PBEsol run on (0 0 1)-oriented ordered Si₀.₅Ge₀.₅ surface (Pmma), 16.6-Å-thick slab passivated with hydrogen finished: slab thickness between the outermost non-H nuclei = 15.12 Å, d_min (non-H atoms only) = 2.368 Å
r2SCAN run on (1 1 0)-oriented BC8 Ge surface, 4.9-Å-thick slab passivated with hydrogen finished: slab thickness between the outermost non-H nuclei = 4.687 Å, d_min (non-H atoms only) = 2.399 Å
PBEsol run on (112̄0)-oriented 2H-Si surface, 7.6-Å-thick slab passivated with hydrogen finished: slab thickness between the outermost non-H nuclei = 5.710 Å, d_min (non-H atoms only) = 2.344 Å